Within DFT-r2SCAN, Mn2GaC (C2/m) is found to have a Mn-site bond length averaged over the 3 nearest neighbours of 1.983 Å.